Computed values

SrSc34O5N30 (I4/m) | DFT-r2SCAN | magnetic moment per atom: 0.0 Bohr magnetons per atom
Mg2SeS (I-42d) | evGW0 from r2SCAN | evGW0 direct band gap: 5.19 eV
Ni5PtN2 (Cmmm) | DFT-r2SCAN (remark: the magnetic order is undecided) | magnetic moment per atom: 0.1 Bohr magnetons per atom
La3ZnO6 (Cmc21) | DFT-r2SCAN | E_form: -3.0 eV atom⁻¹
MnCr2O6(201) surface (P42/mnm) | DFT-r2SCAN | surface energy per unit area: 1.1 J/m^2
Zn2(OH)3Cl (Pnma) | DFT-HSE06 | computed energy gap: 4.8 eV
Zn6PtO8 (Fm-3m) | derived from HSE06, and from the study of doping limits (r2SCAN, against HSE06's band edges) | Fermi energy range ΔEF between the two doping limits: 0.83 eV
LaPd3Pt2 (P6/mmm) | DFT-r2SCAN | atomic volume: 19 Å^3/atom
Ag3BiS3 (R3c), Pb on Bi's site | a hydrogen-like model (on r2SCAN's band mass) (remark: a hydrogen-like estimate) | distance of the deepest charge transition level from the closer band edge: 0.03 eV | dopant acceptor level above the VBM: 0.03 eV
BC9N2 (Cm) | r2SCAN+U+rVV10 | E_form: -0.1 eV atom⁻¹
Cu2O (C2/m) | r2SCAN+U+rVV10 | E_compound − E_competing phases: 17 meV/atom
Mg4MnO5(310) surface (I4/m), against: CdTe | r2SCAN+rVV10 | semilocal ionisation potential IP = E_vac − EV: 3.01 eV | semi-local DFT electron affinity (EA): 0.38 eV
tungsten triboride (WB3) (P-3m1) | DFT-r2SCAN | density: 10.28 g/cc | E_compound − E_competing phases: 19 meV/atom | crystal binding energy relative to isolated atoms: 6.93 eV atom⁻¹ | DOS(EF): 0.08 per eV per atom
Ba4Sc3TcO12 (R-3m) | DFT-HSE06 | computed energy gap: 1.4 eV
VW2B4 (Immm) | DFT-r2SCAN | density: 11.79 g/cc | E_compound − E_competing phases: 33 meV/atom | crystal binding energy relative to isolated atoms: 6.99 eV atom⁻¹ | DOS(EF): 0.30 per eV per atom
Li3Nb2VO6 (Cmcm) | r2SCANh | computed energy gap: 1.9 eV